Computed values

Within RPBE//r2SCAN+rVV10, the reaction O-H* + POCl3 → O-POCl2* + HCl (first ligand exchange) on α-cristobalite SiO₂(101) surface with 4.9 single silanol groups/nm² (in-plane supercell area of 1.63 nm²) (remark: r2SCAN+rVV10 missed its lab check on barriers) is found to have an Ea (from the adsorbed state) of 1.95 eV, an ETS relative to the separated reactants of 1.92 eV and a reverse barrier height measured from the adsorbed product state of 2.20 eV.

The reaction Si2H5* + H* → SiH2* + SiH4(g) (elimination from an adsorbed fragment; the group's SiH3 leaves with the other site's H, and its Si atom bonds to that site) at the two atoms of one dimer (Ge-Si2H5 and Ge-H) on otherwise H-covered Ge(001)-2×1 (2.56 nm² cell) was studied in HSE06-D3(BJ)//r2SCAN+rVV10 (remark: not checked against measurements; a lower path may exist; a spin crossing wasn't calculated), where its Ea equals 2.29 eV and its reverse reaction barrier relative to the adsorbed product state equals 1.31 eV.

The etch step (*GeH)(*Si)2Si(OH) + HF(g) + HF(g) → (*GeH)(*Si)SiF(OH) + *SiH + HF(g) (HF breaking the Si-Si back bond, with a second HF as the proton's relay) on Si0.5Ge0.5(100), with OH on each dimer's Si and H on its Ge, on alternate sides of the row (at the Si that starts bonded to O at 1.66, Si at 2.35, Si at 2.36 and Ge at 2.47 Å, whose 2.35 Å bond breaks, 1.22 nm² cell) was studied in RPBE//r2SCAN+rVV10 (remark: r2SCAN+rVV10 missed its lab check on barriers; one random arrangement of the alloy), where its energy barrier from the adsorbed reactants to the transition state equals 1.59 eV, its barrier height relative to the separated reactants equals 0.90 eV and its activation energy of the reverse reaction starting from the adsorbed products equals 1.14 eV.

The ligand transfer F* + CH3COOH → CH3COO* + HF, which hands CH3COO to a top Hf atom (originally bonded to 5 F and 3 O) on fluorinated monoclinic HfO2(-111), with 18.3 F per nm² (1.31 nm² cell) was studied in RPBE//r2SCAN+rVV10 (remark: r2SCAN+rVV10 missed its lab check on barriers; a lower path may exist; other bonds change too; the saddle may be that of another motion; the starting site has a lower form; the surface is metastable, as it has a lower form), where its intrinsic activation energy (relative to the adsorbed reactant) equals 2.00 eV, its TS energy relative to separated reactants equals 1.70 eV and its activation energy of the reverse reaction, measured from the adsorbed products equals 0.72 eV.

Within rev-vdW-DF2//r2SCAN+rVV10, the reaction O-H* + (O)2InMe* → (O)3In* + CH4 (later ligand exchange; following O-H* + InMe3 → O-InMe2* + CH4 and then O-H* + O-InMe2* → (O)2InMe* + CH4; the grafted In is bonded to two O and one OH of the surface) on hydroxylated Al₂O₃(0001) of the α phase, with 15.3 bridging OH groups per nm² (in-plane supercell area of 1.37 nm²) (remark: r2SCAN+rVV10 missed its lab check on barriers) is found to have a forward energy barrier from the beginning of the minimum-energy path of 2.03 eV and a reverse barrier height measured from the adsorbed product state of 0.81 eV.

Within HSE06-D3(BJ)//r2SCAN+rVV10, the etch step OH(g) → OH (on its neighbour Si and a further Si), with the surface's Si-Si parted (the first reaction of OH• near the Si-Si back bond of (*Si)2Si(OH)2; once the site has reacted with 1 H2O) on mono-H-terminated Si(111), one H per top-layer Si (surface area of 1.15 nm² per cell) (remark: this method missed its lab check on barriers; a barrierless path may exist; a lower path may exist; another bond may react more easily; its electronic state is in doubt; semilocal DFT tends to lower or remove radicals' barriers) is found to have an Ea from an intermediate of 0.34 eV, a TS energy relative to separated reactants of -1.62 eV, a reverse barrier height referenced to an intermediate of 0.06 eV and an overall barrier (largest rise from any state to a later one) of 0.34 eV.

Within RPBE//r2SCAN+rVV10, the reaction Ga(CH3)3(g) → Ga(CH3)2* + CH3* (dissociative adsorption; Ga(CH3)2 goes to the N rest atom and CH3 to the In adatom) at an adatom and the nearest rest atom (bare In and bare N) on clean InN(000-1)-2×2 with In adatoms (1.30 nm² cell) (remark: r2SCAN+rVV10 missed its lab check on barriers) is found to have an activation barrier from the adsorbed state of 0.02 eV, a transition state energy with respect to the isolated reactants of -0.59 eV and an Ea,rev of 1.36 eV.

The etch step (*N)2(*NH)SiF + HF(g) + NH3(g) → (*N)2SiF2···*NH2 + NH3(g) (HF adding across the Si-N back bond (to *NH), with NH3 as the proton's relay) on β-Si₃N₄(0001) passivated by 6.0 OH and 6.0 NH per nm² (surface area of 1.50 nm² per cell) was studied in RPBE//r2SCAN+rVV10 (remark: r2SCAN+rVV10 missed its lab check on barriers; a lower path may exist; the surface is metastable, as it has a lower form), where its intrinsic activation energy (relative to the adsorbed reactant) equals 1.94 eV, its TS energy relative to separated reactants equals 1.27 eV, its activation energy of the reverse reaction, measured from the adsorbed products equals 1.01 eV and its effective activation energy Ea,eff (largest uphill climb from any state to a later one, desorption included) equals 1.94 eV.

Within rev-vdW-DF2//r2SCAN+rVV10, the reaction SiH4(g) → SiH3* + H* (dissociative adsorption) at the two atoms of one dimer (bare As and bare As) on clean AlAs(001)-c(4×4)β (the dimer is the middle one of its block, 1.28 nm² cell) (remark: r2SCAN+rVV10 missed its lab check on barriers) is found to have an Ea (from the adsorbed state) of 1.54 eV, an ETS relative to the separated reactants of 1.34 eV and an overall energy barrier (largest rise from any state to a subsequent one) of 1.54 eV.